| Compound | Space group | Method | Result |
|---|---|---|---|
| monoclinic BaCaN₁₂ | Pm | SCAN+rVV10 | calculated band gap 4.1 eV |
| orthorhombic LaC₂ | Fmmm | HISS+SOC | density of states within about 0.4 eV of the Fermi level 0.271 states/eV per atom |